Cd4HgS2TeSe2 in Cm by PET-OMAD-S (machine-learned potential) -> arithmetic mean of the Voigt and Reuss shear moduli 15.08 GPa, isotropic Young's modulus in the Voigt–Reuss–Hill (VRH) scheme 41.19 GPa, highest zone-center phonon frequency of the computed cell 283.3 1/cm, mixing enthalpy with respect to Cm Cd4HgS2Se3 and Cm Cd4HgS2Te3 7.606 meV atom⁻¹, isotropic Poisson ratio (VRH) 0.366, longitudinal sound speed in the polycrystalline material 3.460 km/s
ScNi2Pt3 in Cmmm by MACE-MPA-0 (machine-learned potential) -> arithmetic mean of the Voigt and Reuss shear moduli 60.03 GPa, isotropic Young's modulus in the Voigt–Reuss–Hill (VRH) scheme 161.6 GPa, highest zone-center phonon frequency of the computed cell 272.8 1/cm, isotropic Poisson ratio (VRH) 0.346, longitudinal sound speed in the polycrystalline material 4.416 km/s, transverse sound velocity vt of the polycrystalline aggregate 2.144 km/s
Be3Zn2CdSe3Te3 in P31m by MACE-MPA-0 (machine-learned potential) -> arithmetic mean of the Voigt and Reuss shear moduli 28.52 GPa, isotropic Young's modulus in the Voigt–Reuss–Hill (VRH) scheme 73.49 GPa, highest zone-center phonon frequency of the computed cell 477.7 1/cm, mixing enthalpy with respect to P3m1 BeCdSeTe and P3m1 BeZnSeTe -1.304 meV atom⁻¹, isotropic Poisson ratio (VRH) 0.288, longitudinal sound speed in the polycrystalline material 4.346 km/s
tetragonal SiS2 by HSE -> arithmetic mean of the Voigt and Reuss shear moduli 21.15 GPa, isotropic Young's modulus in the Voigt–Reuss–Hill (VRH) scheme 50.74 GPa, c11 56.61 GPa, c12 -2.85 GPa, c13 26.27 GPa, c33 52.34 GPa